At the r²SCAN level, BaPt(PO4)2 (space group C2/m, No. 12) shows a formation energy of -2.22 eV per atom.

According to r²SCAN, LiCaGaN2 (space group P21/c, No. 14) has a formation energy of -0.87 eV per atom.

According to r²SCAN+rVV10, Bi2OSe2 (space group P4/nmm, No. 129) has a formation energy of -0.74 eV per atom.

According to r²SCAN+U, ScV2O6 (space group Cm, No. 8) has a formation energy of -2.81 eV per atom.

According to r²SCAN+U+rVV10, Ca3Fe2O5Cl2 (space group I4/mmm, No. 139) has a formation energy of -2.52 eV per atom.

At the r²SCAN+U level, CrVF6 (space group R-3, No. 148) shows a formation energy of -3.12 eV per atom.

According to r²SCAN, wurtz-stannite Cu2MnSiSe4 has a formation energy of -0.51 eV per atom.

At the r²SCAN+rVV10 level, Sn2P2S6 (space group Pc, No. 7) shows a formation energy of -0.43 eV per atom.

According to r²SCAN+rVV10, SrAg2SiSe4 (space group I222, No. 23) has a formation energy of -0.86 eV per atom.

According to r²SCAN, NbO2 (space group P21/c, No. 14) has a formation energy of -2.75 eV per atom. Experiment gives NbO2 (I41/a) a formation enthalpy of -798.15 kJ/mol (298 K).

At the r²SCAN+rVV10 level, YPO4·2H2O (space group C2/c) shows a formation energy of -2.20 eV per atom.

According to r²SCAN+U, La2MnGaO6 (space group P21/c, No. 14) has a formation energy of -3.02 eV per atom.

According to r²SCAN, InRuO4 (space group P21/c, No. 14) has a formation energy of -1.37 eV per atom.

At the r²SCAN level, LaNb4O6 (space group P4/mmm, No. 123) shows a formation energy of -2.64 eV per atom.

According to r²SCAN, SrZrF6 (space group Cmme) has a formation energy of -4.16 eV per atom.

At the r²SCAN+U+rVV10 level, NH4Co(HCO2)Cl2 (space group C2/c, No. 15) shows a formation energy of -0.88 eV per atom.